Computed values

According to the Boltzmann equation for a metal (on r²SCAN's electron-phonon coupling, with PBEsol's spin-orbit correction), cubic BaTaO3 (Pm-3m) (spin-orbit: if heavy) has a phonon-limited electrical resistivity at room temperature (r2SCAN, including any spin-orbit correction) of 10.49 μΩ cm, a r2SCAN electron-phonon resistivity at room temperature in the lowest-resistivity direction, including any SOC correction of 10.49 μΩ cm, a ρ_max/ρ_min over directions (r2SCAN, SOC-corrected where applicable) of 1.00, an electron λ_mfp (300 K, r2SCAN, any SOC correction applied) of 15.4 nm, an electron Drude lifetime τD at room temperature from r2SCAN, with spin–orbit correction if any of 20.7 fs and a line resistivity at 8 nm linewidth and 300 K (square cross-section, r2SCAN with any spin-orbit coupling correction) of 22.0 μΩ cm. According to phonons alone in r²SCAN, at 300 K, orthorhombic Y4GaSe3 (Cmcm) (spin-orbit: if heavy) has a phonon-limited electrical resistivity at room temperature (r2SCAN, including any spin-orbit correction) of 56.24 μΩ cm and an electron λ_mfp (300 K, r2SCAN, any SOC correction applied) of 3.7 nm. At the phonons alone in r²SCAN, at 300 K level, rhombohedral MoB2 (R-3m) (spin-orbit: if heavy) shows a phonon-limited electrical resistivity at room temperature (r2SCAN, including any spin-orbit correction) of 10.11 μΩ cm and an electron λ_mfp (300 K, r2SCAN, any SOC correction applied) of 25.4 nm. At the the Boltzmann equation for a metal (on r²SCAN's electron-phonon coupling, with PBEsol's spin-orbit correction) level, Ca2Lu3N4 (R-3m) (spin-orbit: if heavy) shows a phonon-limited electrical resistivity at room temperature (r2SCAN, including any spin-orbit correction) of 9.76 μΩ cm, a r2SCAN electron-phonon resistivity at room temperature in the lowest-resistivity direction, including any SOC correction of 6.52 μΩ cm, a ρ_max/ρ_min over directions (r2SCAN, SOC-corrected where applicable) of 194.95, an electron λ_mfp (300 K, r2SCAN, any SOC correction applied) of 73.5 nm, an electron Drude lifetime τD at room temperature from r2SCAN, with spin–orbit correction if any of 130.6 fs and a line resistivity at 8 nm linewidth and 300 K (square cross-section, r2SCAN with any spin-orbit coupling correction) of 36.4 μΩ cm. According to the Boltzmann equation for a metal (on r²SCAN's electron-phonon coupling, with PBEsol's spin-orbit correction), PtCd (P4/mmm) (spin-orbit: if heavy) has a phonon-limited electrical resistivity at room temperature (r2SCAN, including any spin-orbit correction) of 4.31 μΩ cm, a smallest principal value of the phonon-limited resistivity tensor at room temperature of 3.20 μΩ cm, a ratio of the largest to the smallest principal resistivity of 1.63, an electron λ_mfp (300 K, r2SCAN, any SOC correction applied) of 29.1 nm, an electron Drude lifetime τD at room temperature from r2SCAN, with spin–orbit correction if any of 24.1 fs and a line resistivity at 8 nm linewidth and 300 K (square cross-section, r2SCAN with any spin-orbit coupling correction) of 15.6 μΩ cm. According to phonons alone in r²SCAN, at 300 K, monoclinic Sc6C2O2N (C2/m) (spin-orbit: if heavy) has a phonon-limited electrical resistivity at room temperature (r2SCAN, including any spin-orbit correction) of 22.28 μΩ cm and an electron λ_mfp (300 K, r2SCAN, any SOC correction applied) of 12.8 nm. According to phonons alone in r²SCAN, at 300 K, Zr3Zn4Al5 (Pmmm) (spin-orbit: if heavy) has a phonon-limited electrical resistivity at room temperature (r2SCAN, including any spin-orbit correction) of 8.96 μΩ cm and an electron λ_mfp (300 K, r2SCAN, any SOC correction applied) of 18.1 nm. At the phonons alone in r²SCAN, at 300 K level, WC-type VN (spin-orbit: if heavy) shows a phonon-limited electrical resistivity at room temperature (r2SCAN, including any spin-orbit correction) of 20.02 μΩ cm and an electron λ_mfp (300 K, r2SCAN, any SOC correction applied) of 38.4 nm. At the the Boltzmann equation for a metal (on r²SCAN's electron-phonon coupling, with PBEsol's spin-orbit correction) level, orthorhombic Hf3InN (Cmcm) (spin-orbit: if heavy) shows a phonon-limited electrical resistivity at room temperature (r2SCAN, including any spin-orbit correction) of 31.97 μΩ cm, a smallest principal value of the phonon-limited resistivity tensor at room temperature of 16.53 μΩ cm, a ratio of the largest to the smallest principal resistivity of 5.09, an electron λ_mfp (300 K, r2SCAN, any SOC correction applied) of 5.6 nm, an electron Drude lifetime τD at room temperature from r2SCAN, with spin–orbit correction if any of 11.3 fs and a line resistivity at 8 nm linewidth and 300 K (square cross-section, r2SCAN with any spin-orbit coupling correction) of 23.5 μΩ cm. At the the Boltzmann equation for a metal (on r²SCAN's electron-phonon coupling, with PBEsol's spin-orbit correction) level, Mg4NiPt (I422) (spin-orbit: if heavy) shows a phonon-limited electrical resistivity at room temperature (r2SCAN, including any spin-orbit correction) of 13.07 μΩ cm, a r2SCAN electron-phonon resistivity at room temperature in the lowest-resistivity direction, including any SOC correction of 11.08 μΩ cm, a ρ_max/ρ_min over directions (r2SCAN, SOC-corrected where applicable) of 1.84, an electron λ_mfp (300 K, r2SCAN, any SOC correction applied) of 15.6 nm, a Drude transport lifetime τtr at room temperature of 25.3 fs and a line resistivity at 8 nm linewidth and 300 K (square cross-section, r2SCAN with any spin-orbit coupling correction) of 34.8 μΩ cm. According to the Boltzmann equation for a metal (on r²SCAN's electron-phonon coupling, with PBEsol's spin-orbit correction), trigonal BiIn3Te2 (P-3m1) (spin-orbit: if heavy) has a phonon-limited electrical resistivity at room temperature (r2SCAN, including any spin-orbit correction) of 32.28 μΩ cm, a r2SCAN electron-phonon resistivity at room temperature in the lowest-resistivity direction, including any SOC correction of 30.22 μΩ cm, a ρ_max/ρ_min over directions (r2SCAN, SOC-corrected where applicable) of 1.11, an electron λ_mfp (300 K, r2SCAN, any SOC correction applied) of 7.7 nm, an electron Drude lifetime τD at room temperature from r2SCAN, with spin–orbit correction if any of 7.5 fs and a line resistivity at 8 nm linewidth and 300 K (square cross-section, r2SCAN with any spin-orbit coupling correction) of 61.7 μΩ cm. At the phonons alone in r²SCAN, at 300 K level, trigonal Ti2Ag5B2 (P-3m1) (spin-orbit: if heavy) shows a phonon-limited electrical resistivity at room temperature (r2SCAN, including any spin-orbit correction) of 11.12 μΩ cm and an electron λ_mfp (300 K, r2SCAN, any SOC correction applied) of 16.6 nm.